{"compound": "ZrB2", "space_group": "P6/mmm", "system": "vacancy-assisted Nb migration, substituting for Zr, as a complex with a vacant Zr site", "method": "r²SCAN", "Bader charge of Nb (at the transition state) [e]": 1.27, "magnetic moment of Nb (at the transition state) [μB]": 0, "relaxation volume (at the transition state) [Å³]": 0.3, "shortest Nb-B distance (at the transition state) [Å]": 2.20, "shortest Nb-Zr distance (at the transition state) [Å]": 2.74}
{"compound": "RhAl", "space_group": "Pm-3m", "system": "vacancy-assisted Nb migration, substituting for Rh, as a complex with a vacant Rh site", "method": "r²SCAN", "Bader charge of Nb (at the transition state) [e]": -0.74, "magnetic moment of Nb (at the transition state) [μB]": 0.79, "relaxation volume (at the transition state) [Å³]": 9.6, "shortest Nb-Al distance (at the transition state) [Å]": 2.62, "shortest Nb-Rh distance (at the transition state) [Å]": 2.95}
{"compound": "monoclinic ZrO2", "space_group": "P2_1/c", "system": "defect pair of a Mg substitutional on Zr and a Nb substitutional on Zr, charge -1, atom: Nb with 7 O at 1.85 to 2.34 Å, part of the defect", "method": "r²SCAN", "Bader charge of Nb (ground state) [e]": 2.80}
{"compound": "IrAl", "space_group": "Pm-3m", "system": "Nb substitutional on Al", "method": "r²SCAN", "Bader charge of Nb [e]": 1.60, "magnetic moment of Nb [μB]": 0, "relaxation volume [Å³]": 8.5, "shortest Nb-Ir distance [Å]": 2.63, "shortest Nb-Al distance [Å]": 3.03}
{"compound": "interstitially incorporated Nb in amorphous Ni55W45", "system": "initial guess: largest voids, structure relaxed, mean across sites", "method": "r²SCAN", "remark": "a learned potential made the glass", "Bader charge of Nb (at the easiest hop's saddle) [e]": 0.96, "Bader volume of Nb (at the easiest hop's saddle) [Å³]": 13.6, "magnetic moment of Nb (at the easiest hop's saddle) [μB]": 0, "distance from Nb to its nearest atom (at the easiest hop's saddle) [Å]": 2.37}
{"compound": "MoSi2", "space_group": "I4/mmm", "system": "(001) cleavage with Nb replacing Mo atoms at the fracture plane, C11b-type structure, Nb coverage 2.44 nm⁻² (1 per 4 in-plane primitive cells), neutral supercell, cut across a 1.33 Å interplanar gap, both faces Si-terminated, Nb on the post-cleavage relaxed surface", "method": "r²SCAN", "Bader charge of Nb [e]": 0.87, "shortest Nb-Si distance [Å]": 2.57, "height of Nb above the outermost host atom [Å]": -0.97}
{"compound": "ZrN", "space_group": "Fm-3m", "system": "interstitial Nb", "method": "r²SCAN", "Bader charge of Nb [e]": 0.72, "magnetic moment of Nb [μB]": 0, "relaxation volume [Å³]": 26.6, "shortest Nb-N distance [Å]": 2.06, "shortest Nb-Zr distance [Å]": 2.22}
{"compound": "substitutional niobium on an tantalum site in a-Ru37Ta37N26", "system": "sample mean, one value per site", "method": "r²SCAN", "remark": "a learned potential made the glass", "Bader charge of Nb [e]": 1.58, "Bader volume of Nb [Å³]": 12.8, "magnetic moment of Nb [μB]": 0, "distance from Nb to its nearest atom [Å]": 2.08}